Simulation summary

We ran r²SCAN ΔSCF on r²SCAN+rVV10 geometries on an In atom (bonded to 3 Cl, and to O of the surface) of intact adsorbed InCl3 on α-quartz SiO2(0001) with 9.7 geminal silanols per nm² (coverage 0.70 per nm²) (remark: not checked against measurements) and found that its In 3d5/2 binding energy shift relative to In bonded to 3 Cl in gas-phase InCl3 is -1.62 eV, its initial-state component of the In 3d5/2 binding energy shift with respect to In coordinated by 3 Cl atoms in gaseous InCl3 is -0.86 eV and its In 3d5/2 final-state shift (screening part only) vs. In bonded to 3 Cl in InCl3(g) is -0.76 eV.
We ran RPBE ΔSCF on r²SCAN+rVV10 geometries on an In atom (in C2H6In; bonded to 2 C, and to 3 W of the surface) of the adsorbed product of the step InMe3 → InMe2* + Me* on half-monolayer (2×1) phase of O in triply coordinated sites on W(110) (coverage 0.88 per nm²) (remark: not checked against measurements; the product may have lower forms) and found that its work-function-corrected In 3d5/2 core-level shift relative to In bonded to 3 C in gaseous InMe3 (adsorbate-free surface Φ added) is -1.48 eV.
We ran r²SCAN ΔSCF on r²SCAN+rVV10 geometries on a surface In atom (bonded to 5 O, and to S of the adsorbate; 1.4 Å below the adsorbate-free surface's top heavy atom; one of 2 alike) beside the adsorbed product of the step OH* + H2S → SH* + H2O on hydroxylated cubic bixbyite In2O3(111) (3.4 bridging OH/nm²) (coverage 0.56 per nm²) (remark: its lab check passed, but had no case like this; the product may have lower forms) and found that its ΔBE(In 3d5/2) vs. the substrate peak is 0.21 eV, its initial-state term of ΔEB(In 3d5/2) relative to the substrate line is 0.21 eV and its final-state (screening) contribution to the In 3d5/2 binding energy shift from the substrate line is 0.00 eV.